Simulation summary

Crystal, Case, Functional, Remark, "Transition state energy (E_TS) with respect to the isolated neutral DB, gaseous H2 and a hole at the Si0.75Ge0.25 valence band edge [eV]", "Final-state energy minus the summed energies of the lone neutral dangling bond, gas-phase H2 and a hole at the Si0.75Ge0.25 valence band edge [eV]"
SiO2 on fully strained Si0.75Ge0.25(001) (a_∥ = a_Si), "Si dangling bond (backed by two Si and one Ge, a centre of the Pb family) near the interface, 0.9 Å into the Si0.75Ge0.25 from interface 1, total charge +1, reaction: Si-H + H in a bond of the channel → bare Si + H2", r2SCAN meta-GGA, one path at one site in one model; a lower spin state wasn't relaxed; the same calculation in HSE06 missed its lab check, 1.11, 0.34